Computed values

RPBE//r²SCAN+rVV10 gives the reaction GeH2(g) + Cl* → GeH2Cl* (insertion in a surface bond) at a surface Ge atom next to Si on Cl-covered Si(001)-2×1 (2.36 nm² cell) (remark: not checked against measurements) an adsorption energy before reaction (negative if bound) of 0.17 eV and a reaction energy (from the separated reactants to the product) of -1.23 eV.
RPBE//r²SCAN+rVV10 predicts that the etch step (*Si)2(*SiH)SiH + H2(g) → (*Si)2SiH2 + *SiH2 (H2 breaking the Si-Si dimer bond) on Si(100)-(2×1) surface with every surface dimer terminated by one H per atom (1.18 nm² cell) (remark: not checked against measurements) has an adsorption energy before reaction (negative if bound) of 0.04 eV and a reaction energy (from the separated reactants to the product) of 0.09 eV.
rev-vdW-DF2//r²SCAN+rVV10 gives the reaction O-H* + Si2H6 → O-SiH2(SiH3)* + H2 (first ligand exchange) on low-cristobalite SiO2(101) carrying 4.9 single (Q³) SiOH groups per 100 Å² (1.63 nm² cell) (remark: not checked against measurements) an adsorption energy before reaction (negative if bound) of -0.33 eV, a reaction energy (from the separated reactants to the separated products) of -0.91 eV, a reaction energy (from the separated reactants to the adsorbed products, before desorption) of -0.96 eV and a desorption energy of the gaseous product of 0.05 eV.
RPBE//r²SCAN+rVV10 gives the reaction S-H* + SiMe3(NMe2) → S-SiMe3* + HNMe2 (first ligand exchange) on Ge(100)-(2×1), with one SH and one H on each dimer, and every SH on the same side of the row (1.28 nm² cell) (remark: not checked against measurements) an adsorption energy before reaction (negative if bound) of 0.27 eV, a reaction energy (from the separated reactants to the separated products) of -0.12 eV, a reaction energy (from the separated reactants to the adsorbed products, before desorption) of -0.05 eV and a desorption energy of the gaseous product of -0.07 eV.
HSE06-D3(BJ)//r²SCAN+rVV10 gives the etch step F2(g) → F (on 1 In and 1 O) + F (on 2 In) (F2 breaking its F-F bond) on bare (111) surface of cubic bixbyite In2O3 (1.78 nm² cell) (remark: not checked against measurements) an adsorption energy before reaction (negative if bound) of 0.12 eV and a reaction energy (from the separated reactants to the product) of -2.71 eV.
HSE06-D3(BJ)//r²SCAN+rVV10 gives the ligand transfer F* + HCl → Cl* + HF, which hands Cl to a top Al atom (originally bonded to 5 F) on amorphous AlF3 (1.39 nm² cell) (remark: not checked against measurements; one site of one small amorphous model) an adsorption energy before reaction (negative if bound) of -0.74 eV, a reaction energy (from the separated reactants to the separated products) of 0.23 eV, a reaction energy (from the separated reactants to the adsorbed products, before desorption) of 0.10 eV and a desorption energy of the gaseous product of 0.13 eV.
r²SCAN+rVV10 predicts that the reaction N-H* + Sn(NMe2)4 → N-Sn(NMe2)3* + HNMe2 (first ligand exchange) on NH2/H-terminated AlN(10-10), with one NH2 per surface Al and one H per surface N (0.93 nm² cell) (remark: not checked against measurements) has an adsorption energy before reaction (negative if bound) of -0.87 eV, a reaction energy (from the separated reactants to the separated products) of -0.51 eV, a reaction energy (from the separated reactants to the separated products, at the best site found) of -0.83 eV, a reaction energy (from the separated reactants to the adsorbed products, before desorption) of -0.66 eV and a desorption energy of the gaseous product of 0.15 eV.
r²SCAN+rVV10 predicts that the reaction O-H* + HfCl4 → O-HfCl3* + HCl (first ligand exchange) on OH-terminated anatase TiO2(001) with 4.7 terminal OH groups per nm² (1.28 nm² cell) (remark: not checked against measurements) has an adsorption energy before reaction (negative if bound) of -1.53 eV, a reaction energy (from the separated reactants to the separated products) of -0.75 eV, a reaction energy (from the separated reactants to the adsorbed products, before desorption) of -1.10 eV and a desorption energy of the gaseous product of 0.35 eV.